Hf2ScZn3 (space group #123) by r²SCAN -> mean atomic volume 17.9 Å³ per atom
Ag3Fr3Sb2 (space group #166) by r2SCAN+SOC -> mean atomic volume 39.3 Å³ per atom